DFT results

Calculations on IrSi₃ (iridium trisilicide) in P6₃mc, no. 186 with r2SCAN+D4 yield an E_f of 0.08 eV atom⁻¹.